[r2SCAN+U] Ra2CeReO6 in Fm-3m: magnetic moment = 0.00 μB per atom
[r2SCAN+rVV10] SrPa2S6 in P-31m: mean Bader basin volume (Sr) = 20.3 Å³, mean Bader basin volume (Pa) = 18.7 Å³, mean Bader basin volume (S) = 32.9 Å³
[r2SCAN+rVV10] GaHSe in Cm, #8: mean Bader basin volume (Ga) = 17.2 Å³, mean Bader basin volume (H) = 10.2 Å³, mean Bader basin volume (Se) = 33.7 Å³
[HSE06 hybrid DFT] KSnVO5 in C2/c, #15: calculated band gap = 3.81 eV
[r2SCAN+rVV10] MgGaAlSe4 in I-4, #82: electron density of states mass = 0.25 m_e, effective density of conduction states at 300 K = 3.1e+18 per cm³, distance to the next conduction band = 0.27 eV, hole mass = 1.2 m_e, hole density of states mass = 2.4 m_e, effective density of valence states at 300 K = 9.3e+19 per cm³
[r2SCAN meta-GGA] Ca3Ag2Zn in P4/mmm, #123: absorption of a small sphere in water (400 to 700 nm) = 43 μm²/μm³, absorption of a small sphere in water (700 to 1350 nm) = 5.6 μm²/μm³
[r2SCAN meta-GGA] ScIr2Zn in P4/mmm: shear modulus = 67.9 GPa, Young's modulus = 183 GPa, Poisson ratio = 0.35, density = 13.7 g/cm³, hydrostatic bulk modulus = 199 GPa, universal anisotropy index = 2.1
[r2SCAN+rVV10] Rb2TaNiSe4 in Fddd, #70: quadrupole coupling size (Ni) = 66.2 MHz, highest NQR line (Ni) = 33.2 MHz, field gradient Vzz (Ta) = -18.8 ×10²¹ V/m², field gradient's asymmetry (Ta) = 0.54, quadrupole coupling size (Ta) = 1443 MHz, highest NQR line (Ta) = 300 MHz
[r2SCAN+rVV10] Y3SbTe2 in P-3m1: field gradient Vzz (Sb) = 1.77 ×10²¹ V/m², field gradient's asymmetry (Sb) = 0.00, quadrupole coupling size (Sb) = 23.2 MHz, highest NQR line (Sb) = 6.95 MHz, field gradient Vzz (Te) = -0.99 ×10²¹ V/m², field gradient's asymmetry (Te) = 0.00
[r2SCAN+U] K2FeF6 in C2/m, #12: site moments (Fe) = 3.29 μB
[r2SCAN meta-GGA] Cu6TiNbS8 in P-4m2, #115: formation energy = -0.73 eV per atom
[r2SCAN meta-GGA] BaAuIn2Sn in Imm2: mean Bader basin volume (Ba) = 28.5 Å³, mean Bader basin volume (Au) = 29.7 Å³, mean Bader basin volume (In) = 26.7 Å³, mean Bader basin volume (Sn) = 28.7 Å³
[r2SCAN meta-GGA] BaAu6Al2Sn2 in P-1, 119Sn Mössbauer spectrum: isomer shift against CaSnO3 or SnO2 (Sn) = 2.31 mm/s, quadrupole splitting (Sn) = 0.87 mm/s, field gradient Vzz (Sn) = -9.89 ×10²¹ V/m², field gradient's asymmetry (Sn) = 0.60
[r2SCAN meta-GGA] Ti12In3Bi in Pmmm, #47: states at Fermi level with spin-orbit coupling = 0.78 per eV per atom
[r2SCAN meta-GGA] LaIrGe2 in Cmcm: interband ε2 (0.5 eV) = 40, interband ε2 (0.75 eV) = 28, interband ε2 (1 eV) = 22, interband ε2 (1.25 eV) = 19, interband ε2 (1.5 eV) = 16, interband ε2 (2 eV) = 14
[r2SCAN+rVV10] C11H8ClN3O in P-1: calculated band gap = 2.39 eV